compound, case, functional, remark, result
gaseous Ru(CO)4(NH3), name: amminetetracarbonylruthenium, binary-encounter-Bethe (BEB) theory on Hartree-Fock orbitals with an ωB97M-V threshold, not checked against measurements; Hartree-Fock's electronic state may differ from DFT's, "electron-impact ionization rate constant (Maxwellian EEDF, Te = 2 eV) 9e-16 m³/s; electron-impact ionization rate constant (Maxwellian EEDF, Te = 3 eV) 4.9e-15 m³/s; electron-impact ionization rate constant (Maxwellian EEDF, Te = 5 eV) 2.4e-14 m³/s; electron-impact ionization rate constant (Maxwellian EEDF, Te = 10 eV) 1.2e-13 m³/s"
amorphous In-Ga-Zn oxide (In:Ga:Zn = 2:1:3), "Zn atom (bonded to 5 O at 1.92 to 2.50 Å), defect-free, quenched sample 1", r2SCAN with semicore states, such values missed their lab check; a learned potential made the glass, ⁶⁷Zn quadrupolar coupling constant C_Q -22.4 MHz